[r2SCAN+rVV10] KMgAlBr6 in P-31c: cell volume per atom = 30.5 Å^3/atom